{"compound": "orthorhombic C2 Hf1 Ta2", "space_group": "Immm", "system": "neutral Cᵢ center, relative to the pure elements, supercell of 35 atoms", "method": "r2SCAN+SOC", "remark": "doubtful: it includes the strain energy of another functional's geometry", "E_f [eV]": -1.6}
{"compound": "hexagonal Ba1 Pt1 Zn1", "space_group": "P6₃/mmc", "system": "(112̄0) surface, 8.8 Å slab", "method": "optB88-vdW", "calculated E_gap [eV]": 0.0}
{"compound": "monoclinic Pt4 S3 Se3 Te2", "space_group": "Cm", "system": "2D form, 1 monolayer", "method": "HISS+SOC", "remark": "doubtful: this k-mesh is coarse for a metal", "ionization potential [eV]": 5.4}
{"compound": "monoclinic Ag1 Ge1 P3 Si1", "space_group": "Cm", "system": "(010) surface, 7.5 Å slab", "method": "r²SCAN", "surface energy [J/m2]": 0.7}